Within r2SCAN meta-GGA, Cs2KNaSn4 [Cmcm] is found to have a NN Sn–Sn separation of 2.94 Å, a Na–Sn nearest-neighbor distance of 3.23 Å, a K–Sn nearest-neighbor distance of 3.84 Å and a Cs–Sn nearest-neighbor distance of 3.85 Å.
Eu$_2$PBr [R$\bar{3}$m] was studied in r²SCAN+rVV10, where its absorptive part of the interband relative permittivity at 3 eV equals 4.7 and its absorptive part of the interband relative permittivity at 5 eV equals 4.7.
Within r²SCAN+U, scheelite CeNbO$_4$ is found to have a J$_s$ of 0.14 T.
Within r2SCAN meta-GGA, MgNi$_2$Zn$_2$ [P4/mbm] is found to have an absorptive part of the interband relative permittivity at 0.5 eV of 46, an absorptive part of the interband relative permittivity at 0.75 eV of 38, an absorptive part of the interband relative permittivity at 1 eV of 32, an absorptive part of the interband relative permittivity at 1.25 eV of 30, an absorptive part of the interband relative permittivity at 1.5 eV of 21 and an absorptive part of the interband relative permittivity at 2 eV of 15.
Within r2SCAN meta-GGA, Gd$_3$Si$_2$S$_8$Br [C2/c] is found to have an elastic tensor component C$_{44}$ of 35.7 GPa, an elastic tensor component C$_{55}$ of 15.6 GPa, an elastic tensor component C$_{66}$ of 8.0 GPa, an elastic tensor component C$_{15}$ of 9.2 GPa, an elastic tensor component C$_{25}$ of -4.2 GPa and an elastic tensor component C$_{35}$ of -5.2 GPa.
Within r2SCAN meta-GGA, La$_2$TeO$_6$ [P321] is found to have a volume per atom of 15.5 Å³ per atom.
Within r²SCAN+rVV10, LaSnSe [I4/mmm] is found to have a density of states at the Fermi level of 0.47 per eV per atom.
LaAlO3 [I4/mcm] was studied in r2SCAN meta-GGA, where its CBM effective mass equals 0.59 m_0.